Compound  Symmetry  Case  Method  Result
HfNiSi  No. 216  -  PET-OMat-S (machine-learned potential)  energy of formation -0.81 eV per atom
wurtzite GaAs  P63mc  (11-20) surface, 8.1 Å film  DFT-r2SCAN  mean distance to the nearest neighbour 2.423 Å; distance between the film's outermost nuclei 6.420 Å; shortest distance between two atoms 2.403 Å